Simulation summary

Within DFT-r2SCAN, NaSrNiH6 (space group No. 216) (remark: the crystal is unstable) is found to have a decomposition energy per H2 released of -0.02 eV per molecule.
Within r2SCAN+U, Cu(AsF6)F (space group No. 74) is found to have a largest site-resolved magnetic moment of 0.80 Bohr magnetons, a saturation magnetisation μ_0M_s of 0.00 T and a magnetic energy difference ΔE = E_other − E_FM (lowest-energy other order) of -18 meV per magnetic atom.
Within DFT-r2SCAN, ω-Zr (space group P6/mmm) is found to have a mass density of 6.55 g/cm^3, an energy relative to competing phases of 0 meV per atom, a cohesive energy (E_coh) of 5.69 eV atom⁻¹ and a density of states at the Fermi energy of 0.87 per eV per atom. In experiments on it, the density is 6.59 g/cm³ (ω). In experiments on Zr (P63/mmc), the cohesive energy is 6.32 eV per atom (standard sublimation enthalpy).
Within optB86b-vdW, PdSeI (space group P42/mmc) is found to have a mass density of 6.51 g/cm^3, an energy relative to competing phases of 0 meV per atom and a density of states at the Fermi energy of 0.34 per eV per atom.
Within DFT-r2SCAN, NaLaRuH6 (space group No. 216) is found to have a formation energy per atom of -0.60 eV atom⁻¹.
Within r2SCAN+U, ilmenite-type NiMnO3 (space group No. 148) is found to have a largest site-resolved magnetic moment of 2.57 Bohr magnetons, a saturation magnetisation μ_0M_s of 0.25 T and a magnetic energy difference ΔE = E_other − E_FM (lowest-energy other order) of -62 meV per magnetic atom. When NiMnO3 (R-3) is measured, the ordered moment is 2.2 μB (for Mn, neutron diffraction) and the saturation magnetisation is 0.126 T (ilmenite, 298 K).
Ba4OCl6 (space group P63mc) was studied in DFT-r2SCAN, where its magnetic moment per atom equals 0.00 μB per atom.
the (100) antiperovskite Co3ZnN surface was studied in DFT-r2SCAN, where its γ_surf equals 1.82 J m-2.
Within diffusion Monte Carlo on cohesion (with LDA's fixed nodes), CaMgS2 (space group R-3m) is found to have a diffusion Monte Carlo cohesive energy of 4.36 eV atom⁻¹.
Within DFT-r2SCAN, Ca3GaAs3 (space group No. 62) is found to have a theoretical E_g of 0.73 eV.
The (110) surface of Rb2Te5 (space group C2/m) was studied in r2SCAN+rVV10, where its γ_surf equals 0.23 J m-2.
SrMg5P4 (space group No. 164) (temperature: 2400) was studied in PET-MAD, by classical dynamics at 300 K, where its linear thermal expansion coefficient at room temperature from molecular dynamics with a universal interatomic potential equals 17.0 ×10⁻⁶ K⁻¹.